Calculations on Ti6VMoC4 (R3m) with PBEsol yield a bulk modulus K of 169 GPa.
With r2SCAN, we obtain for Ga₅AlPN₅ (P3m1) an average DOS within approximately ±0.4 eV of the Fermi level of 0.039 states/eV per atom.